| Compound | Space group | Functional | Result |
|---|---|---|---|
| Mn4Co7As6 | Im-3m | r2SCAN+SOC | manganese orbital moment m_orb for S ∥ a 0.010 μB; arsenic orbital moment m_orb for S ∥ a 0.002 μB |
| BaAg2Au3 | Cmcm | DFT (r2SCAN) | average interband ε₂ between 800 and 2500 nm 28 |